Computed values

Zr2AgH3 [P4/mmm, tetragonal] | DFT-r2SCAN (remark: the magnetic order is undecided) | largest atomic moment: 0.44 μB | magnetisation: 0.03 T | size of the spin polarisation at Fermi level: 8 % | lead of parallel spins over the best other order: 4 meV per magnetic atom
TlGd2CuO4 [P21/m, monoclinic] | r²SCAN+U+rVV10 | largest atomic moment: 6.85 μB | magnetisation: 0.00 T | lead of parallel spins over the best other order: -5 meV per magnetic atom
Ti15WO32 [Fmmm, orthorhombic] | r²SCANh (remark: the magnetic order is undecided) | largest atomic moment: 0.60 μB | magnetisation: 0.05 T
Co2Pd [I4/mmm] | DFT-r2SCAN | largest atomic moment: 2.06 μB | magnetisation: 1.32 T | size of the spin polarisation at Fermi level: 65 % | lead of parallel spins over the best other order: 32 meV per magnetic atom
MnCo2Si3 [Cmmm] | DFT-r2SCAN | largest atomic moment: 0.74 μB | magnetisation: 0.22 T | size of the spin polarisation at Fermi level: 66 % | lead of parallel spins over the best other order: 7 meV per magnetic atom
Fe2Pt5 [C2/c, monoclinic] | DFT-r2SCAN | largest atomic moment: 3.44 μB | magnetisation: 0.96 T | size of the spin polarisation at Fermi level: 57 % | lead of parallel spins over the best other order: 52 meV per magnetic atom
CsW2O6 [Fd-3m] | DFT-r2SCAN | largest atomic moment: 0.23 μB | magnetisation: 0.08 T | lead of parallel spins over the best other order: 11 meV per magnetic atom
AgAl2Br8 [C2/m, monoclinic] | r²SCAN+rVV10 | largest atomic moment: 0.30 μB | magnetisation: 0.00 T | lead of parallel spins over the best other order: -1 meV per magnetic atom
Ru2Nb3O10 [P42/mnm, tetragonal] | DFT-r2SCAN (remark: the magnetic order is undecided) | largest atomic moment: 0.31 μB | magnetisation: 0.07 T | size of the spin polarisation at Fermi level: 100 % | lead of parallel spins over the best other order: 3 meV per magnetic atom
Ba4Sm2Cu5NbO14 [P4/mbm, tetragonal] | DFT-r2SCAN (remark: 4f moments left out) | largest atomic moment: 0.50 μB | magnetisation: 0.00 T | size of the spin polarisation at Fermi level: 0.00 % | lead of parallel spins over the best other order: -64 meV per magnetic atom
Mn8TaSi7N16 [I-4, tetragonal] | DFT-r2SCAN | largest atomic moment: 3.77 μB | magnetisation: 0.03 T | lead of parallel spins over the best other order: -298 meV per magnetic atom
Zr7Sn15TaMoO48 [P1] | DFT-r2SCAN (remark: the magnetic order is undecided) | largest atomic moment: 1.75 μB | magnetisation: 0.04 T | lead of parallel spins over the best other order: 0.0 meV per magnetic atom
Sr8Ca8Y7Ru8AsO48 [P1, triclinic] | DFT-r2SCAN | largest atomic moment: 1.60 μB | magnetisation: 0.00 T | lead of parallel spins over the best other order: -28.7 meV per magnetic atom
Cu6MnHfSb6F42 [P-1] | DFT-r2SCAN (remark: the magnetic order is undecided) | largest atomic moment: 4.04 μB | magnetisation: 0.01 T | size of the spin polarisation at Fermi level: 100 % | lead of parallel spins over the best other order: -1 meV per magnetic atom
Ta13Fe2 [Pnnm] | DFT-r2SCAN | largest atomic moment: 2.38 μB | magnetisation: 0.00 T | size of the spin polarisation at Fermi level: 0.00 % | lead of parallel spins over the best other order: -49 meV per magnetic atom
NaCo4GeO10 [C2/m, monoclinic] | DFT-r2SCAN | largest atomic moment: 0.91 μB | magnetisation: 0.06 T | lead of parallel spins over the best other order: -29 meV per magnetic atom
NaSn6Ge24TcTe32 [Cm, monoclinic] | r²SCAN+rVV10 | largest atomic moment: 1.39 μB | magnetisation: 0.00 T | lead of parallel spins over the best other order: -3 meV per magnetic atom
CsUO3 [Pm-3m] | DFT-r2SCAN | largest atomic moment: 0.95 μB | magnetisation: 0.00 T | lead of parallel spins over the best other order: -15 meV per magnetic atom
Li2GdScNb20O32 [P1, triclinic] | DFT-r2SCAN (remark: the magnetic order is undecided) | largest atomic moment: 6.86 μB | magnetisation: 0.11 T | lead of parallel spins over the best other order: 0.0 meV per magnetic atom
KSr2Cr4P4 [P4mm, tetragonal] | r²SCAN+rVV10 | largest atomic moment: 2.84 μB | magnetisation: 0.00 T | size of the spin polarisation at Fermi level: 0.00 % | lead of parallel spins over the best other order: -139 meV per magnetic atom
Co17Ag20GaGe3 [P-3] | DFT-r2SCAN (remark: the magnetic order is undecided) | largest atomic moment: 1.91 μB | magnetisation: 0.57 T | size of the spin polarisation at Fermi level: 45 % | lead of parallel spins over the best other order: 0.0 meV per magnetic atom
Cu3O4 [C2/c, monoclinic] | r²SCAN+U+rVV10 (remark: the magnetic order is undecided) | largest atomic moment: 0.65 μB | magnetisation: 0.16 T | lead of parallel spins over the best other order: 1 meV per magnetic atom
Mn4VN5 [I4/m, tetragonal] | DFT-r2SCAN | largest atomic moment: 3.27 μB | magnetisation: 0.00 T | size of the spin polarisation at Fermi level: 0.00 %
Ni9Pt [Cmmm] | DFT-r2SCAN | largest atomic moment: 0.85 μB | magnetisation: 0.76 T | size of the spin polarisation at Fermi level: 78 % | lead of parallel spins over the best other order: 35 meV per magnetic atom